AgNCO in R3m by QSGW => calculated smallest direct gap 5.046 eV
KRhS2 in No. 160 by r2SCAN+rVV10 => calculated smallest direct gap 1.427 eV
Cd3Mg2S4Se in No. 44, on the lattice of Mg2Zn3S4Se by HSE => calculated smallest direct gap 3.145 eV
GaO3Sb in No. 99 by vdW-DF => calculated smallest direct gap 2.437 eV
In2SnF4 in I4/mmm, on the lattice of In2PbF4 by evGW0@r2SCAN => calculated smallest direct gap 3.546 eV, median energy of the optical transitions 5.542 eV
Al2InO6Sc in No. 164 by PBE0 => calculated smallest direct gap 5.537 eV
BrI3La2O4Y2 in No. 107, on the lattice of La2Bi2O4I3Br by HSE06+D3 => calculated smallest direct gap 4.738 eV
K2AuI3Br2 in P-1 by HSE => calculated smallest direct gap 0.708 eV
PbSeSnTe in No. 99 by LDA => calculated smallest direct gap 0.315 eV
BiLi2O6Ta in No. 146, +3% shear strain between [0001] and [11-20] by revTPSS => calculated smallest direct gap 1.979 eV
Ge3SeSnTe3 in No. 160 by r2SCAN0+SOC => calculated smallest direct gap 1.389 eV
Cs2PdH6 in Fm-3m, on the lattice of Rb2PdH6 by r²SCAN => calculated smallest direct gap 3.509 eV
HgSe7Zn6 in No. 160 by GW (G0W0 from r2SCAN) => calculated smallest direct gap 1.268 eV
BaO6SrZr2 in No. 38, +1% biaxial strain in the (100) plane by GGA-PBEsol => calculated smallest direct gap 3.544 eV
C12H10Cl2HgN2O4 in No. 2 by HSE12 => calculated smallest direct gap 3.860 eV
AlGa2N4Sc in No. 6, at 2 GPa by LDA => calculated smallest direct gap 2.927 eV